- BaSrSbVO$_{6}$ [F$\bar{4}$3m]: PET-OMat-S (machine-learned potential) (remark: doubtful: the cell and its end members may not have kept one structure) energy of mixing from Ba2SbVO6 and Sr2SbVO6 in the Fm-3m structure 5.824 meV/atom